| Crystal | Symmetry | Method | Result |
|---|---|---|---|
| ZnInBrCl$_{2}$ | P2$_{1}$/m | r²SCAN+rVV10 shifted to the HSE06 gap | refractive index at 589 nm (along a) 2.09; refractive index at 589 nm (along b) 2.16; refractive index at 589 nm (perpendicular to the ab plane) 2.21 |
| BaIn$_{2}$HfF$_{8}$ | P2/m | r²SCAN shifted to the HSE06 gap | refractive index at 589 nm (at 13° from c) 1.71; refractive index at 589 nm (along b) 1.82; refractive index at 589 nm (at 16° from a) 1.85 |
| Ga$_{2}$SbSe$_{4}$ | P4/nnc | r²SCAN+rVV10 shifted to the HSE06 gap | refractive index at 589 nm (across c) 3.43; refractive index at 589 nm (along c) 3.10 |
| NaBi(SO$_{4}$)$_{2}$ | P2$_{1}$/m | r²SCAN shifted to the HSE06 gap | refractive index at 589 nm (along b) 1.74; refractive index at 589 nm (at 42° from a) 1.77; refractive index at 589 nm (at 48° from c) 1.80 |
| Rb$_{5}$Zr$_{2}$F$_{13}$ | C2/m | r²SCAN shifted to the HSE06 gap | refractive index at 589 nm (nearly perpendicular to the ab plane) 1.45; refractive index at 589 nm (at 10° from a) 1.45; refractive index at 589 nm (along b) 1.46 |
| KTlCuBr$_{6}$ | P1 | r²SCAN+rVV10 shifted to the HSE06 gap | refractive index at 589 nm (at 40° from c) 1.96; refractive index at 589 nm (at 50° from c) 2.19; refractive index at 589 nm (at 33° from b) 2.31 |
| C$_{5}$H$_{5}$CuN$_{6}$O | P2$_{1}$/c | r²SCAN+rVV10 shifted to the HSE06 gap | refractive index at 589 nm (at 21° from c) 1.80; refractive index at 589 nm (along b) 2.08; refractive index at 589 nm (at 30° from a) 2.37 |
| Rb$_{3}$CmV$_{2}$O$_{8}$ | P$\bar{3}$m1 | r²SCAN shifted to the HSE06 gap | refractive index at 589 nm (across c) 1.86; refractive index at 589 nm (along c) 1.90 |